A (10-10) slab of Al3Cu2PtZr3 (space group No. 189) (11.4 Å thick film) was studied in r2SCAN, where its surface energy equals 2.21 J/m^2.
A (101) slab of Nb2Pd (space group No. 140) (9.9 Å thick film) was studied in PBEsol, where its surface energy equals 2.36 J/m^2.
The (111) surface of Ba6Sr2Pd (space group Fm-3m) (7.2 Å film) was studied in HSE06 (remark: doubtful: it includes the strain energy of another functional's geometry), where its surface energy equals 0.25 J/m^2.
Within HSE06, a (11-20) slab of Cu3NiSi2Sr2 (space group No. 156) (8.1 Å thick film) (remark: doubtful: it includes the strain energy of another functional's geometry) is found to have a surface energy of 1.04 J/m^2.
Within PET-MAD-S 1.6 (machine-learned potential), a (10-11) slab of Co6Ge6Sc (space group No. 191) (11.3 Å thick film) is found to have a surface energy of 1.73 J/m^2.
Within HSE06, the (010) surface of Y6Bi5Te (space group C2/m) (13.2 Å film) (remark: doubtful: it includes the strain energy of another functional's geometry) is found to have a surface energy of 1.06 J/m^2.
A (100) slab of C5Nb2Ti3 (space group No. 12) (17.8 Å thick film) was studied in PBEsol, where its surface energy equals 3.99 J/m^2.
Within PBEsol, the (100) surface of Ta4WC5 (space group C2/m) (18.0 Å film) is found to have a surface energy of 3.48 J/m^2.
Within HSE06, a (100) slab of BiPO4 (bismuth orthophosphate) (space group No. 63) (3.5 Å thick film) is found to have a surface energy of 0.36 J/m^2.
Within r²SCAN+rVV10, a (10-10) slab of Al6NiZn2 (space group No. 189) (6.0 Å thick film) is found to have a surface energy of 1.12 J/m^2.
Within AM05, a (10-10) slab of Au2InLa (space group No. 194) (12.5 Å thick film) (remark: doubtful: it includes the strain energy of another functional's geometry) is found to have a surface energy of 1.28 J/m^2.
Within HSEsol+SOC, a (100) slab of IrLa3 (space group No. 62) (3.7 Å thick film) (remark: doubtful: it includes the strain energy of another functional's geometry) is found to have a surface energy of 1.13 J/m^2.
Within r2SCAN, a (11-20) slab of Ag2BaSrZn2 (space group No. 164) (9.2 Å thick film) is found to have a surface energy of 0.67 J/m^2.
The (100) surface of Ta4Rh5 (space group I4/mmm) (16.8 Å film) was studied in PET-OMat-S (machine-learned potential), where its surface energy equals 2.55 J/m^2.
The (100) surface of Fe2Pd8Ag (space group C2/m) (19.8 Å film) was studied in EAM (force field), where its surface energy equals 1.87 J/m^2.
Within PBEsol, a (010) slab of CsBr3 (caesium tribromide) (space group No. 62) (16.4 Å thick film) is found to have a surface energy of 0.07 J/m^2.
Within r2SCAN, a (010) slab of Al2As5B2In (space group No. 8) (7.5 Å thick film) is found to have a surface energy of 0.66 J/m^2.
A (100) slab of AgLaOSe (space group No. 129) (10.2 Å thick film) was studied in r2SCAN, where its surface energy equals 0.90 J/m^2.
A (11-20) slab of CoF6Rh (space group No. 148) (5.0 Å thick film) was studied in HSE06 (remark: doubtful: it includes the strain energy of another functional's geometry), where its surface energy equals 0.50 J/m^2.
Within r2SCAN, a (001) slab of GdFeO3-type bismuth manganese trioxide (8.1 Å thick film) is found to have a surface energy of 0.71 J/m^2.
Within MACE-MPA-0 (machine-learned potential), a (100) slab of AlBaGa3 (space group No. 107) (13.6 Å thick film) is found to have a surface energy of 0.61 J/m^2.
Within optB88-vdW, a (100) slab of NbRu5 (space group No. 65) (3.8 Å thick film) (remark: doubtful: it includes the strain energy of another functional's geometry) is found to have a surface energy of 3.04 J/m^2.
Within HISS, the (101) surface of Co2Cu2Al (space group I4/mmm) (8.2 Å film) (remark: doubtful: it includes the strain energy of another functional's geometry) is found to have a surface energy of 1.32 J/m^2.
Within r2SCAN, a (010) slab of Fe4Mn (space group No. 69) (5.9 Å thick film) (remark: doubtful: it includes the strain energy of another functional's geometry) is found to have a surface energy of 2.41 J/m^2.
A (100) slab of As3CuGe2 (space group No. 44) (5.9 Å thick film) was studied in LDA, where its surface energy equals 0.77 J/m^2.
Within HSE06, a (100) slab of Cd6SSe4Te (space group No. 5) (19.4 Å thick film) is found to have a surface energy of 0.31 J/m^2.
A (110) slab of Fe2GeSi (space group No. 123) (3.9 Å thick film) was studied in r2SCAN (remark: doubtful), where its surface energy equals 0.90 J/m^2.
Within HSE06, a (010) slab of GeTi3 (space group No. 63) (9.1 Å thick film) (remark: doubtful: it includes the strain energy of another functional's geometry) is found to have a surface energy of 1.90 J/m^2.
The (11-20) surface of Zr4CuC2N (space group R-3m) (6.6 Å film) was studied in HISS (remark: doubtful: it includes the strain energy of another functional's geometry), where its surface energy equals 2.63 J/m^2.
A (110) slab of Nb4PdTa5 (space group No. 123) (9.3 Å thick film) was studied in SevenNet-0 (machine-learned potential), where its surface energy equals 2.22 J/m^2.
A (100) slab of LaOPZn (space group No. 129) (6.0 Å thick film) was studied in HSE06, where its surface energy equals 1.01 J/m^2.
Within MACE-MPA-0 (machine-learned potential), the (11-20) surface of Ba6Sr8Ni (space group R-3) (11.3 Å film) is found to have a surface energy of 0.30 J/m^2.